Calculated properties

| Crystal | Symmetry | System | Theory | Remark | Result |
|---|---|---|---|---|---|
| NH2- and NH-covered beta-phase Si3N4(0001) (6.0 and 6.0 per nm², respectively) | - | Cl atom (in C2H6ClSi; bonded to Si; accepting an H bond from N) of the adsorbed product of the step N-H* + SiMe3Cl → N-SiMe2Cl* + CH4, coverage 0.67 per nm² | r2SCAN ΔSCF on r2SCAN+rVV10 geometries | not checked against measurements; the product may have lower forms | Cl 2p3/2 binding energy shift relative to Cl bonded to Si in gas-phase trimethylchlorosilane -1.56 eV; initial-state part of the Cl 2p3/2 shift (relative to Cl bonded to Si in gaseous SiMe3Cl) -0.50 eV; final-state (screening) part of the Cl 2p3/2 shift (relative to Cl bonded to Si in gaseous SiMe3Cl) -1.06 eV |
| [Ni(C6H4N3)(H2O)5]+ in water | - | octahedral, triplet, ligand bound by 1 ring N; ligand, in any protonation state: benzotriazole | B3LYP-D4/C-PCM with 12 explicit outer waters | - | ⟨r(Ni–N_ring)⟩ 2.053 Å; d_avg(Ni–OH₂) 2.122 Å; number of H-bonds donated to outer-shell waters 10; number of H-bonds accepted from outer-shell waters 6 |
| NiF2* → NiF* + F* on Ni/Si-terminated NiSi(111) | - | - | optB88-vdW//rev-vdW-DF2 | this method puts whole depositions too far uphill; a bond is so stretched that an adsorbate may be little more than its pieces | energy change of the surface reaction, each species adsorbed on its own -1.19 eV |
| non-crystalline GeO2 | - | reaction Ge-O + H2O → Ge-OH + H-O of one molecule with one Ge-O bond, at one 1.75 Å bond picked as typical, with the attacked Ge bonded to 4 O, and the leaving O to 2 Ge at an angle of 122° to the bond | r2SCAN on r2SCAN+rVV10 geometries | barely checked against measurements; a learned potential made the glass; other bonds change too; probably about 0.2 eV too low, to judge by coupled cluster on molecules; includes the molecule's move from another atom, where it may react more easily; the attacked bond doesn't fully break | E_act with respect to the molecule's most favorable state next to the bond 1.37 eV |
| gas-phase reaction Zn(C2H5)(dmap) → Zn(C2H5)(CH3) + CH3N(CH3)CH2CHO | - | dmap: 1-dimethylamino-2-propoxide | rev-vdW-DF2//PBE0-D3(BJ) | not checked against measurements | enthalpy change for the reaction at 298 K 141.9 kJ mol⁻¹ |
| phosphosilicate glass with one P to eight Si (modelled as Si32P4O74) | - | reaction P=O + H2O → P(OH)-OH of one molecule with one P=O bond, lowest found in a search over such bonds | r2SCAN on r2SCAN+rVV10 geometries | the same calculation in r2SCAN+rVV10 missed its lab check on reaction energies; the glass is a bond-switching model | ΔE_rxn (vs. free molecule + empty glass, negative = favourable) 0.06 eV |
| methylated a-SiO2 representing SiOCH, with surface densities of 2.8 nm⁻² for Si-CH3 and 1.4 nm⁻² for OH | - | inhibitor layer of ethanol (bound by EtOH → C2H5O* + H*, opening a bond of the surface), 1.45 nm² cell | optB88-vdW//r2SCAN+rVV10 | r2SCAN+rVV10 missed its lab check on layers' densities and losses; one patch of a glass that a learned potential made; sensitive to the site; the slab may have a lower form; this layer may not form | full-layer coverage, until sites run out or further molecules gain over 0.8 eV less than the first 3.4 molecules per nm² |
| Ru(0001) with adsorbed Ru(CO)4 | - | - | optB88-vdW//rev-vdW-DF2 | the same calculation in rev-vdW-DF2 missed its lab check; some starts fell apart, so it may be short-lived | adsorption energy (negative values indicate binding) -3.91 eV; formation energy referenced to solid Ru and gas-phase CH4, H2O and H2 4.67 eV |
| Ge wet-etch step modeled by Ge-Ge cleavage of the Ge(OH)3-GeH3 cluster with HF in water | - | 3 further explicit waters, etchant at 1 mol/L, associative path | ωB97M-V/C-PCM//B3LYP-D4 | this method missed its lab check; the change with temperature is unreliable; ωB97M-V's barriers for Ge and SiGe are far above those from measured etch rates | log10 of the pseudo-first-order Eyring rate constant per bond in s⁻¹ at 80 °C and 1 mol/L etchant -12.8 |
| gas-phase EI fragmentation SeOF + e⁻ → [SeF]⁺ + O + 2e⁻ | - | - | B2GP-PLYP-D3(BJ)//ωB97X-D3(BJ) | not checked against measurements | thermochemical threshold Eth(0 K) 14.04 eV |
| amorphous Si2N2O | - | reaction Si-O + H2O → Si-OH + H-O of one molecule with one Si-O bond, at one 1.64 Å bond picked as typical, with the attacked Si bonded to 1 O and 3 N, and the leaving O to 2 Si at an angle of 114° to the bond | r2SCAN+rVV10 | not checked against measurements; a learned potential made the glass; other bonds change too | ΔE(free molecule + empty glass → pre-reaction complex) -0.14 eV |
| Al(Me-amd)Cl2 adsorbed on Al/Ir-terminated IrAl(110) | - | Me-amd: N,N'-dimethylacetamidinate | rev-vdW-DF2 | - | shortest adsorbate-to-substrate Al–Ir bond distance 2.42 Å; shortest Al-Al bond length at the adsorbate/surface interface 2.92 Å; shortest adsorbate-to-substrate N–Al bond distance 2.05 Å; shortest adsorbate-to-substrate N–Ir bond distance 2.15 Å; shortest adsorbate-to-substrate Cl–Al bond distance 2.75 Å; d_Al–N of the adsorbed species 2.07 Å |
| the gas-phase ion-pair formation e⁻ + SiHBr → SiH⁺ + Br⁻ + e⁻ | - | - | B2GP-PLYP-D3(BJ)//ωB97X-D3(BJ) | not checked against measurements | thermochemical threshold Eth(0 K) 8.33 eV |
| hexagonal NbB2 | P6/mmm, no. 191 | vacancy-mediated Ru diffusion, on Nb's site, paired with a vacancy of Nb | r2SCAN meta-GGA | - | net Bader charge of the Ru atom in the transition state -0.11 e; μ(Ru) at the transition state 0.0 μB; defect relaxation volume in the saddle-point configuration 2.2 Å^3; minimum Ru-B distance at the transition state 2.13 Å; minimum Ru-Nb distance at the transition state 2.60 Å |
| cubic RuAl | Pm-3m, no. 221 | vacancy-mediated Mn diffusion, on Ru's site, paired with a vacancy of Ru | optB86b-vdW on r2SCAN geometries | not checked against measurements | solute–vacancy binding energy (positive = attractive) 0.05 eV |
| amorphous InGaZnO4 (cooled at 270 K/ps) | - | O atom (bonded to 1 Ga and 3 Zn; 2.89 Å from the defect) at an O vacancy holding two H (charge +2; as one H on metal and a hydroxyl; the missing O was bonded to 3 Zn; nearest metals Zn at 1.8 Å, Zn at 2.2 Å, Zn at 2.5 Å, Zn at 3.2 Å and In at 3.7 Å) | r2SCAN meta-GGA | such values missed their lab check; a learned potential made the glass; the sign means little, as η is near 1 | ¹⁷O C_Q -3.56 MHz; η (EFG) 0.99 |
| slab model of the orthorhombic Pca21 ZrO2 (110) surface (free-standing, 8 cation layers) | - | polar axis c, with 1 × (O replaced by NH) on each face per 37 Å² cell | HSE06 on r2SCAN+rVV10 geometries | not checked against measurements; sensitive to the arrangement of H | magnitude of the vacuum-level step across the film 0.00 eV; ionization potential change ΔI compared with the bare slab (bulk valence band top to vacuum level, both faces averaged) -0.09 eV |
| amorphous La2O3 on amorphous SiO2 | - | mean line of the regular O atoms inside the amorphous La2O3 in a stack | PBEsol ΔSCF on HSE06 geometries | one small model of the interface | O 1s peak position (binding energy, amorphous La2O3 VBM at zero, calibrated to one experimental peak) 527.75 eV |
| In-Ga-Zn oxide (amorphous, 3:2:1 metal atomic ratio) | - | Ga atom (bonded to 4 O; 3.82 Å from the defect) at an O vacancy holding one H (charge +1; as H on metal; the missing O was bonded to 3 In and 1 Ga; nearest metals Ga at 2.1 Å, In at 2.2 Å, In at 2.3 Å, In at 2.6 Å and Zn at 3.6 Å) | r2SCAN meta-GGA | such values missed their lab check; a learned potential made the glass | ⁷¹Ga quadrupolar coupling constant C_Q 9.7 MHz; η (EFG) 0.63 |
| monoclinic ZrO2(010) slab contacted on both sides by TiN(001), with a surplus of 5.5 O atoms nm⁻² | - | O atom (bonded to 1 Ti at 1.91 Å and 2 Zr at 2.07 to 2.14 Å; bonded to the added Ti; 4.3 Å into the monoclinic ZrO2(010) from the electrode's outer plane) at Ti on Zr's site (3.0 Å into the monoclinic ZrO2(010) from the electrode's outer plane) in a stack | LAK ΔSCF on r2SCAN geometries | atoms' shifts narrowly missed their lab check; one small model of the interface; the oxide's binding energies are probably too high | XPS binding energy of O 1s with respect to the Fermi level, calibrated to a single experimental line 530.08 eV |
| amorphous HfO2 surface at a coverage of 6.7 OH per nm² | - | surface Hf atom (bonded to 6 O, and to As of the adsorbate; 3.3 Å below the adsorbate-free surface's top heavy atom) beside intact adsorbed AsH3, coverage 0.84 per nm² | r2SCAN+rVV10 | one small patch, and a learned potential made the glass | Hf-O bond length (min) 1.98 Å; length of the longest hafnium–oxygen bond 2.25 Å; Hf–As bond length to the adsorbate 3.15 Å |
| oxygen vacancy in 4:1:1 amorphous In-Ga-Zn oxide (In:Ga:Zn cation ratio) | - | 174-atom sample no. 7 | DD-PBE0 + transition-state theory with r2SCAN prefactors | a learned potential made the glass; not checked against measurements | effective activation energy of defect diffusion, charge state +2, 100 to 400 °C 1.41 eV; common logarithm of the pre-exponential diffusion constant D₀ in cm² s⁻¹, charge state +2, 100 to 400 °C -2.2 |
| reaction Rh(cod)(Cp)* → Rh(cyclo[CCHCHCHCH])(cod)* + H* on Rh(111) precovered with 5.7 NH per nm² | - | 1.57 nm² cell, cod: 1,5-cyclooctadiene | harmonic transition-state theory on rev-vdW-DF2 | this method missed its lab check on clean surfaces' barriers; any barrier to entering the layer is left out; may be too fast, as any rise to the separated fragments isn't counted | log₁₀ of the reaction probability per gas-surface collision at 300 °C, without blocking by the layer -2.7 |
| gaseous Nb(NtBu)Cl | - | name: (tert-butylimido)chloroniobium | ωB97X-D3(BJ) | - | net Hirshfeld charge on the Nb atom 0.53 e; net charge on the tert-butylimido ligand from Hirshfeld population analysis -0.24 e; net Hirshfeld charge on the Cl atom -0.29 e; Hirshfeld atomic spin population of niobium 1.98; tert-butylimido Hirshfeld spin population -0.03; Hirshfeld atomic spin population of chlorine 0.06 |
| the reaction IrCl3* + H* → IrCl2* + HCl* on Si-terminated IrSi(011) (axes b < a < c) | - | - | harmonic transition-state theory on RPBE//rev-vdW-DF2 | a lower path, on which other bonds change too, may exist | log10 of the backward rate constant in site⁻¹ s⁻¹ at 300 °C and unit coverages 7.6 |
| intermediate minimum on the reaction profile for Ga–As scission by OH⁻ in the water-solvated GaAs model cluster Ga(OH)2(H2O)-AsH2 | - | 1 further explicit water, etchant at 1 mol/L, hydrolysis; at this point: with the bond broken and no new group other than water on the metal | ωB97M-V/SMD//B3LYP-D4 | - | net atomic charge of the gallium centre from intrinsic atomic orbitals 1.38 e; partial charge on the leaving arsenic from intrinsic atomic orbital analysis -0.64 e |
| Zr-alloyed SrTiO3 perovskite with 2 Zr on the Ti sublattice per 8 formula units | - | one quasi-random cell, stress-free, space group Cc, pseudocubic axes a ≤ b ≤ c, single domain at 0 K and fixed strain | r2SCAN+rVV10 with PBEsol's Born charges and ε∞ | this method missed its lab check; seems to include a switch that may be irreversible; the cell is polar, so this may be a frozen ferroelectric's response; omits the quantum motion that keeps real SrTiO3 non-polar | relative permittivity εr in the b direction from the D–E chord between ±1 MV/cm 166; field-induced polarization at 1 MV/cm along the b axis, for the stiffer field polarity 8.53 μC cm⁻²; energy storage density at 1 MV/cm along b, in the stiffer direction 3.56 J/cm³; induced polarization ΔP at E = 1 MV/cm in the more polarizable sense of b 20.63 μC cm⁻²; volumetric capacitive energy density at 1 MV cm⁻¹ along b, for the field sign giving the larger induced polarization 3.57 J/cm³ |
| amorphous Ga2O3 containing an O_i defect | - | at a site where it rests at charge 0 as a peroxide ion, with O bonded to Ga at 1.93 Å, Ga at 1.96 Å, and O bonded to Ga at 2.03 Å, Ga at 2.12 Å, Fermi level at the conduction band minimum, against ½O2 | r2SCAN meta-GGA | a learned potential made the glass; not checked against measurements, and a related check on crystals missed; a single hole may be bound too weakly; one site in one model; a lower form of another sort isn't counted | ΔEf (charge -1) -0.08 eV |
| cubic BAs | F-43m, no. 216 | Cl-on-As substitution (Cl_As), in the growth that favours it most, with chemical potentials relative to the elements of -1.41 eV for Cl and 0 eV for As | r2SCAN with HSE06 band edges | not checked against measurements | formation energy (charge +2, Fermi level at VBM) 4.27 eV; formation energy (charge +1, Fermi level at VBM) 4.61 eV; formation energy (charge -1, Fermi level at VBM) 7.36 eV |
| a free-standing (001) film of 16 cation layers cut from rutile (P42/mnm) SnO2 | - | bare | PBEsol on r2SCAN+rVV10 geometries | not checked against measurements | γ_surf (mean of both faces) 1.98 J/m2; energy relative to bulk rutile (P42/mnm) 348.8 meV per cation; magnitude of the vacuum-level step across the film 0.00 eV |
| gas-phase ion-pair formation e⁻ + FeCpCl → FeCp⁺ + Cl⁻ + e⁻ | - | - | ωB97M-V//ωB97X-D3(BJ) | not checked against measurements | thermochemical threshold Eth(0 K) 7.82 eV |
| tetragonal CaNi2P2 | I4/mmm, no. 139 | (101) top surface, current in that plane and perpendicular to [010], single crystal with fully diffuse surfaces | r2SCAN + a Boltzmann size-effect model | not checked against measurements; its bulk resistivity comes from a calculation that missed its lab check | 295 K resistivity of a 5 nm-thick film 19.5 micro-ohm cm; 295 K resistivity of a 10 nm-thick film 15.2 micro-ohm cm; 295 K resistivity of a 20 nm-thick film 12.9 micro-ohm cm |